First-principles data

| formula | case | functional | remark | F dissociation energy to an interstitial site 5.1 Å into GaN, E_F at E_V of GaN (positive if bound) [eV] | binding energy (positive if bound) relative to interstitial F 5.1 Å into the GaN, Fermi level at mid-gap of GaN [eV] | F binding energy, interstitial reference 5.1 Å into the GaN (positive = bound), n-type limit with E_F at the GaN CBM [eV] |
|---|---|---|---|---|---|---|
| nitrogen-vacancy–fluorine complex near the interface of Al2O3-capped GaN(0001) | in the GaN, 4.1 Å away from interface 1 with Al2O3, gallium face (0001) | HSE | one site in one model; not checked against measurements | 5.42 | 4.79 | 2.39 |